rev-vdW-DF2 with spin-orbit coupling gives a 6-layer WSe2 stack with AbA CaC AbA BcB AbA BcB stacking (stacking notation starts at the bottom, capitals mark anions) (remark: not checked against measurements) a calculated band gap of 0.9 eV. PBEsol ΔSCF on r²SCAN+rVV10 geometries predicts that a C atom (bonded to H, 2 C and Sr; one of 10 alike) of intact adsorbed SrCp2 on (101)-oriented α-cristobalite SiO2 with a single-silanol surface concentration of 4.9 × 10¹⁴ cm⁻² (surface coverage 0.61 nm⁻²) (remark: not checked against measurements) has a core-level C 1s binding-energy shift (relative to C bonded to H, 2 C and Sr in gaseous SrCp2) of -1.17 eV. TASK on r²SCAN+rVV10 geometries predicts that a wurtzite-type Al0.86B0.14N(0001) capacitor with Ta-terminated TaN(111) electrodes at zero bias (monodomain film with 8 cation planes, chemically ordered with the minority cation in zigzag chains, lattice mismatch taken up by straining the rocksalt TaN) (remark: the same calculation in HSE06 missed its lab check; an interface reacted) has an electron barrier (interface that the polarization points away from) of 2.85 eV, an electron barrier (interface that the polarization points toward) of 2.94 eV, a hole barrier (interface that the polarization points away from) of 3.28 eV and a hole barrier (interface that the polarization points toward) of 3.19 eV. CCSD(T)//ωB97X-D3(BJ) predicts that the gas-phase protolysis RhCp(CO)2 + CH3CH2OH → Rh(CH3CH2O)(CO)2 + CpH (remark: the same calculation in ωB97M-V missed its lab check on transition metals' reaction enthalpies) has a reaction enthalpy at 298 K of 156.5 kJ/mol. LAK on r²SCAN geometries gives an In atom (bonded to 4 O; to 5 O without the defect; 2.64 Å from the defect) at an O vacancy holding one H (charge +1; as H on metal; the missing O was bonded to 1 In, 1 Ga and 1 Zn; nearest metals Ga at 1.8 Å, Zn at 2.3 Å, In at 2.6 Å, Ga at 3.2 Å and Zn at 3.3 Å) in amorphous In-Ga-Zn oxide (In:Ga:Zn = 1:2:1) (remark: such values missed their lab check, which had only other elements; a learned potential made the glass) a quadrupole coupling C_Q of ¹¹⁵In of -248 MHz. PBEsol ΔSCF on r²SCAN+rVV10 geometries gives a surface Ag atom (bonded to 9 Ag, and to Al of the adsorbate; level with the adsorbate-free surface's top heavy atom; one of 3 alike) beside the adsorbed product of the step AlMe3 → AlMe2* + Me* on Ag(111) (clean surface) (surface coverage 0.87 nm⁻²) (remark: its lab check passed, but had no case like this; the product may have lower forms) a core-level Ag 3d5/2 binding energy (from the Fermi level, calibrated to one measured line) of 368.36 eV and a core-level Ag 3d5/2 binding-energy shift (relative to the substrate's own line) of 0.04 eV. HSE predicts that Ti on Ga's site in Ga7AlAs8 [F-43m] (an ordered alloy, on the 24g site with 4 As neighbours at a mean 2.46 Å) (remark: spin-orbit coupling matters here, and is left out; less sure for a partly filled d or f shell; this method missed its lab check) has a transition level above valence band (+1/0) of 0.32 eV, a transition level below conduction band (+1/0) of 1.16 eV, a transition level above valence band (0/-1) of 1.27 eV and a transition level below conduction band (0/-1) of 0.21 eV. HSE predicts that an Al atom (bonded to 1 H at 1.73 Å and 4 N at 1.93 to 1.99 Å; bonded to the added H; 4.2 Å into the Al0.25Ga0.75N from the interface at the N face (000-1) of Al0.25Ga0.75N) at interstitial H (charge -1; 4.8 Å into the Al0.25Ga0.75N from the interface at the N face (000-1) of Al0.25Ga0.75N) in a stack of Al2O3/Al0.25Ga0.75N(0001) interface (remark: one small model of the interface; the glass has partly ordered) has an intrinsic-atomic-orbital (IAO) charge of Al (ground state) of 1.01 e. r²SCAN+rVV10 predicts that an N atom (in C4H11N2Zr; bonded to 2 C and Zr) of the adsorbed product of the step O-Zr(NMe2)3* → O-Zr(NMe2)(NMeCH2)* + HNMe2 (earlier: Zr(NMe2)4 binds at O-H and loses NMe2 as HNMe2) on monoclinic ZrO2(-111) hydroxylated to 4.5 bridged OH groups/nm² (surface coverage 0.75 nm⁻²) (remark: the product may have lower forms) has a bond length N-C of 1.44 Å, a bond length N-Zr of 2.03 Å and a height above the adsorbate-free surface's top heavy atom of 2.4 Å. rev-vdW-DF2 with HSE06 band edges predicts that interstitial W in Ge4Se3S [P-1] (an ordered alloy, with the pure elements as reservoirs) (remark: a lower state may be missing; not checked against measurements) has a formation energy with Fermi level in mid gap of 3.25 eV and a most stable charge with Fermi level in mid gap of 0.00 e. HSE predicts that Hf on Al's site next to Hf on Al's site in α-Al2O3 [R-3c] (charge +1, spin 1/2, about D3 symmetry, nucleus: O with 3 Al at 1.85 to 2.00 Å and 1 Hf at 2.01 Å, 2.01 Å from the atom with the most spin, mean of 6 alike) has an isotropic ¹⁷O hyperfine coupling a of -0.94 MHz, an axial ¹⁷O hyperfine coupling b (A∥ = a + 2b) of -1.99 MHz, a net spin on the atom (in its Voronoi cell) of 0.018 electrons and a net p spin on the atom (in its PAW sphere) of 0.005 electrons. HSE gives an O vacancy with added NH near the interface of monoclinic HfO2(001) on amorphous SiO2 (2.0 Å into the amorphous SiO2 from interface 1) (remark: one site in one model) a net spin moment (charge state +4) of 0.00 μB. r²SCAN gives phosphorus substituted on an Mo site at the coincidence interface of tetragonal MoSi2(110) with O-terminated low (α) quartz SiO2(0001) (1 solute per 1.59 nm², 9:7 surface unit cell match, twist angle 19°, SiO2 strain 4.4% and 4%) (remark: not checked against measurements; an idealized interface, with no sites tried inside the SiO2; the partner has distorted; the conductor would break within itself first; the fracture surfaces are metastable; the bare oxygen-rich face may have a lower form) a free-surface segregation energy from a substitutional site in bulk MoSi2 (negative if bound) (solute on the MoSi2 fracture surface) of -7.57 eV. GGA-PBEsol gives Mo single adatom on graphene, 1.5% biaxial stretch (remark: the same calculation in r2SCAN+rVV10 missed its lab check on metal adatoms; functionals disagree on its spin) an adsorption energy from the free atom (negative if bound) of -1.038 eV. rev-vdW-DF2 gives the band of the O-H stretch of weakly hydrogen-bonded OH bonded to Ga (one mode per cell) at the reacting site before the step O-H* + O-SiH2(NHtBu)* → (O)2SiH2* + tBuNH2 (earlier: SiH2(NHtBu)2 binds at O-H and loses NHtBu as tBuNH2) on amorphous InGaZnO4 with 6.9 OH per nm² (1.2 nm² cell) (remark: such values missed their lab check in r2SCAN+rVV10; one small patch, and a learned potential made the glass) a harmonic wavenumber of 3683 cm-1. PBEsol on r²SCAN geometries gives Be on Ru's site in amorphous Ru70Ta30 (mean over sites) (remark: the same calculation in r2SCAN missed its lab check; a learned potential made the glass; some hops differ from the host atom's; sites were chosen for an easy hop of the host's atom) an activation energy of the vacancy hop relative to Ru's own (barrier difference less binding) of -0.05 eV. binary-encounter-Bethe (BEB) theory on G0W0 levels//ωB97X-D3(BJ) predicts that gaseous MgCp (name: (cyclopentadienyl)magnesium) (remark: not checked against measurements) has an electron-impact ionization rate coefficient (Maxwellian electrons, kT = 2 eV) of 1.6e-15 m³/s, an electron-impact ionization rate coefficient (Maxwellian electrons, kT = 3 eV) of 8e-15 m³/s, an electron-impact ionization rate coefficient (Maxwellian electrons, kT = 5 eV) of 3.5e-14 m³/s and an electron-impact ionization rate coefficient (Maxwellian electrons, kT = 10 eV) of 1.4e-13 m³/s. r²SCAN gives S on Si's site next to Sn on Si's site in diamond cubic Si [Fd-3m] (in its lowest form at each charge) a relaxation volume (charge +1, Fermi level at the valence band top) of 11.2 Å³, a relaxation volume (charge +1, Fermi level at the conduction band bottom) of 8.4 Å³, a slope of the formation energy with tensile biaxial strain in the (001) plane (charge +1, Fermi level at the valence band top) of -86 meV/%, a slope of the formation energy with tensile strain under uniaxial stress along [110] (charge +1, Fermi level at the valence band top, minimum over orientations) of -50 meV/% and a slope of the formation energy with tensile strain under uniaxial stress along [110] (charge +1, Fermi level at the valence band top, maximum over orientations) of -30 meV/%. LAK on r²SCAN geometries predicts that an In atom (bonded to 6 O at 2.11 to 2.41 Å) in amorphous indium zinc oxide with an atomic In:Zn ratio of 1:2 (quenched sample no. 4, free of defects) (remark: such values missed their lab check, which had only other elements; a learned potential made the glass; the sign means little, as η is near 1) has a quadrupole coupling C_Q of ¹¹⁵In of 185 MHz. RPBE + a Boltzmann size-effect model predicts that monoclinic CoGe [No. 12] (orientation-averaged, single crystal, diffuse surface scattering (p = 0)) (remark: not checked against measurements; its bulk resistivity comes from a calculation that missed its lab check) has a square-wire resistivity at 295 K (5 nm wide) of 81.5 μΩ cm, a square-wire resistivity at 295 K (10 nm wide) of 58.3 μΩ cm, a square-wire resistivity at 295 K (20 nm wide) of 46.5 μΩ cm and a square-wire resistivity at 295 K (50 nm wide) of 39.6 μΩ cm. HISS predicts that the Al-Si pair (Al_Si–Si_C) in 4H-SiC (on the quasi-cubic site of C and the quasi-cubic site of Si, net spin 0 μB at charge +1 and 1 μB at charge 0) (remark: such values missed their lab check) has a relaxation energy (charge +1, from the geometry of charge 0) of 0.53 eV, a Huang Rhys factor (charge +1, from the geometry of charge 0) of 12, an effective phonon energy (charge +1, along the +1/0 configuration coordinate) of 39 meV, a relaxation energy (charge 0, from the geometry of charge +1) of 0.56 eV, a Huang Rhys factor (charge 0, from the geometry of charge +1) of 13 and an effective phonon energy (charge 0, along the +1/0 configuration coordinate) of 40 meV. r²SCAN predicts that a Zn atom (bonded to 4 O; 3.13 Å from the defect) at an O vacancy holding one H (charge -1; as H on metal; the missing O was bonded to 1 Ga and 3 Zn; nearest metals Ga at 1.8 Å, Zn at 2.1 Å, Zn at 2.2 Å, Zn at 2.8 Å and Zn at 3.2 Å) in amorphous gallium zinc oxide with an atomic Ga:Zn ratio of 1:2 (remark: such values missed their lab check; a learned potential made the glass; metals trap two of the electrons, and in HSE06 such forms are almost never as stable as charge +1; the sign means little, as η is near 1) has a quadrupole coupling C_Q of ⁶⁷Zn of -18.3 MHz and a field-gradient asymmetry η of 0.97. LAK on r²SCAN geometries gives a Ga atom (with a share of the trapped electrons; neighbours O at 1.83, 1.90 and 1.91 Å; nearest metal Ga at 2.43 Å; 1.72 Å from the defect) at an O vacancy (charge 0; the missing O was bonded to 2 Ga and 1 Zn; nearest metals Ga at 1.2 Å, Ga at 1.7 Å, Zn at 2.7 Å, Ga at 3.1 Å and Zn at 3.3 Å) in amorphous Ga-Zn oxide (Ga:Zn = 1:1) (remark: such values missed their lab check; a learned potential made the glass) a quadrupole coupling C_Q of ⁷¹Ga of 18.3 MHz and a field-gradient asymmetry η of 0.69. r²SCAN predicts that the O-site F dopant in amorphous InGaZnO (In/Ga/Zn = 5/1/3) (remark: a learned potential made the glass; not checked against measurements; a lower hop is often missed; one hop doesn't show how mobile it is) has a standard deviation over sites of the lowest single-hop barrier (charge +1, F moves to another place) of 0.59 eV. RPBE on r²SCAN+rVV10 geometries gives WZ AlN(0001) between (0001)-oriented ruthenium plates with no voltage across them (8 cation planes thick, hcp Ru strained to fit the film, abrupt single-domain model, with 2/3 N added for each outermost cation at its top interface, polarized away from the top interface) (remark: the same calculation in HSE06 missed its lab check) an electron barrier (interface that the polarization points away from) of 1.46 eV, an electron barrier (interface that the polarization points toward) of 2.73 eV, a hole barrier (interface that the polarization points away from) of 2.90 eV and a hole barrier (interface that the polarization points toward) of 1.63 eV. HISS gives Y at the Ge position in hexagonal GeO2 (spin magnetic moments of 2 and 1 μB in charge states +1 and 0, respectively) (remark: it has rearranged away from the named sites; the same atoms are lower as another defect; the spin is unsure; a real capture probably passes through an excited state; one vibration describes it poorly; such barriers missed their lab check, and real ones can be far lower) a Marcus capture barrier (electron capture at charge +1) of 1.51 eV and a Marcus capture barrier (hole capture at charge 0) of 0.00 eV. LAK on r²SCAN geometries gives an O atom (bonded to 2 Ga and 1 Zn; 2.67 Å from the defect) at interstitial H (charge +1; as a hydroxyl; nearest metals Ga at 2.3 Å, Zn at 2.3 Å, Ga at 2.4 Å, Ga at 2.5 Å and In at 2.8 Å) in a-In–Ga–Zn–O with cation ratio In:Ga:Zn = 1:4:1 (remark: such values missed their lab check; a learned potential made the glass) a quadrupole coupling C_Q of ¹⁷O of 6.56 MHz. rev-vdW-DF2 gives Ni(iPr-amd) adsorbed on Al-terminated NiAl(100) (iPr-amd: N,N'-diisopropylacetamidinate) (remark: this method missed its lab check) a formation energy (against Ni(s), CH4(g), NH3(g) and H2(g)) of 4.05 eV. PBEsol ΔSCF on r²SCAN+rVV10 geometries gives a C atom (bonded to 3 H and N; one of 2 alike) of intact adsorbed SiH3(NMe2) on monoclinic HfO2(-111) hydroxylated to 2.3 bridged and 2.3 terminal OH groups/nm² (surface coverage 0.76 nm⁻²) (remark: not checked against measurements) a core-level C 1s binding-energy shift (relative to C bonded to 3 H and N in gaseous SiH3(NMe2)) of -1.68 eV. r²SCAN+rVV10//rev-vdW-DF2 predicts that the reaction Ni(CH2CHCH2)(Cp)* → Ni(Cp)* + CH2CHCH2* on Ni/Si-terminated NiSi(111) precovered with 1.9 (Cp) per nm² (1.54 nm² of surface per periodic cell) (remark: the same calculation in rev-vdW-DF2 missed its lab check on clean surfaces' barriers; DFT didn't follow the whole path) has an activation barrier from the adsorbed reactant of 0.40 eV and an energy of the transition state relative to the gas-phase reactant of -1.77 eV. r²SCAN molecular dynamics gives the aluminum recoil atom in AlN [No. 186] (wurtzite phase, PKA bonded to 4 N, 192 atoms, T = 0 K, launched ~3° off [0001] and 3° off the vector to a bonded neighbor, aimed to miss the N atom 1.9 Å ahead by 0.1 Å) (remark: not checked against measurements) a threshold displacement energy (for any lasting damage) of 102 eV and a threshold displacement energy (for a Frenkel pair, not necessarily of the struck atom) of 102 eV. PBEsol on r²SCAN geometries predicts that interstitial Ni in Ti2CN [I41/amd] (an ordered alloy) (remark: not checked against measurements) has a solution energy (against bulk Ni) of 5.24 eV.